Computed values

According to DD-PBE0 on HSE06 geometries, a Ca dopant on an Al site neighboring a Ga dopant on an Al site (CaAl–GaAl) in wurtzite aluminium nitride (P63mc) (charge +1, spin 1, about C1 symmetry, nucleus: Ga with 4 N at 1.92 to 1.95 Å, part of the defect, 1.95 Å from the atom with the most spin) (remark: the isotropic part lacks core polarization) has a ⁶⁹Ga isotropic hyperfine coupling of -43.6 MHz and a dipolar hyperfine coupling T(⁶⁹Ga) (A∥ = A_iso + 2T) of 0.95 MHz.
At the DFT-HSE06 level, In on Ga's site next to Mg on Ga's site in wurtzite GaN (P63mc) (charge 0, spin 1/2, about C1 symmetry, nucleus: Ga with 4 N at 1.92 to 1.95 Å, 5.05 Å from the atom with the most spin) (remark: may not be the lowest state of this charge; the cell is far too small for this state; sensitive to the k-mesh; the isotropic part lacks core polarization) shows a ⁶⁹Ga isotropic hyperfine coupling of -34.2 MHz and a dipolar hyperfine coupling T(⁶⁹Ga) (A∥ = A_iso + 2T) of 1.58 MHz.
According to PBEsol on HSE06 geometries, Mg on Ga's site next to a vacancy of P in zinc-blende GaP (F-43m) (charge +1, spin 1/2, about C3v symmetry, nucleus: Ga with 4 P at 2.36 to 2.39 Å, 3.67 Å from the atom with the most spin, mean of 3 alike) (remark: this charge is never the stable one; the isotropic part lacks core polarization) has a ⁶⁹Ga isotropic hyperfine coupling of 11.5 MHz and a dipolar hyperfine coupling T(⁶⁹Ga) (A∥ = A_iso + 2T) of 1.56 MHz.
At the DFT-HSE06 level, Hf on Ga's site next to interstitial O in beta-Ga2O3 (C2/m) (charge 0, spin 1/2, on the Ga site with 6 O at a mean 2.00 Å, about C1 symmetry, nucleus: Ga with 6 O at 1.86 to 2.19 Å, 3.34 Å from the atom with the most spin) (remark: this charge is never the stable one; the isotropic part lacks core polarization) shows a ⁶⁹Ga isotropic hyperfine coupling of -30.5 MHz and a dipolar hyperfine coupling T(⁶⁹Ga) (A∥ = A_iso + 2T) of 0.88 MHz.
According to DD-PBE0 on HSE06 geometries, substitutional Ga (GaC) in diamond (carbon) (charge +1, spin 1, about C3v symmetry, nucleus: Ga with 4 C at 1.76 to 1.82 Å, part of the defect, 1.82 Å from the atom with the most spin) (remark: probably depends on the cell's size; the isotropic part lacks core polarization) has a ⁶⁹Ga isotropic hyperfine coupling of -125 MHz and a dipolar hyperfine coupling T(⁶⁹Ga) (A∥ = A_iso + 2T) of -33.3 MHz.
According to PBEsol on HSE06 geometries, interstitial W in zinc-blende GaAs (F-43m) (charge +2, spin 1, about C3v symmetry, nucleus: Ga with 4 As at 2.38 to 2.53 Å and 1 W at 2.69 Å, 2.69 Å from the atom with the most spin, mean of 3 alike) (remark: the isotropic part lacks core polarization) has a ⁶⁹Ga isotropic hyperfine coupling of -26.7 MHz and a dipolar hyperfine coupling T(⁶⁹Ga) (A∥ = A_iso + 2T) of -1.47 MHz.
According to DD-PBE0 on HSE06 geometries, C on the Si site neighboring a Ga dopant on a Si site (CSi–GaSi) in 4H-carborundum (4H polytype, charge 0, spin 1/2, on the hexagonal site of Si and the quasi-cubic site of Si, about Cs symmetry, nucleus: Ga with 4 C at 1.97 to 2.20 Å, part of the defect, 2.2 Å from the atom with the most spin) (remark: the isotropic part lacks core polarization) has a ⁶⁹Ga isotropic hyperfine coupling of -145 MHz and a dipolar hyperfine coupling T(⁶⁹Ga) (A∥ = A_iso + 2T) of 31.6 MHz.
According to r2SCAN on HSE06 geometries, a F dopant on an O site neighboring a Ga dopant on an Al site (FO–GaAl) in theta-aluminum(III) oxide (charge 0, spin 1/2, on the Al site with 4 O at a mean 1.77 Å and the O site with 3 Al at a mean 1.83 Å, about Cs symmetry, nucleus: Ga with 3 O at 1.87 to 1.89 Å, part of the defect and with the most spin) (remark: this charge is never the stable one; the isotropic part lacks core polarization; in a test radical the isotropic part was over 25% off the all-electron value) has a ⁶⁹Ga isotropic hyperfine coupling of 5385 MHz and a dipolar hyperfine coupling T(⁶⁹Ga) (A∥ = A_iso + 2T) of 67.4 MHz.